DFT results

PBE+U predicts that tetragonal V₉Ag₃O₁₆ (P-4m2) has a lattice parameter along the a axis of 6.160 Å and a cell parameter along the c axis of 8.934 Å.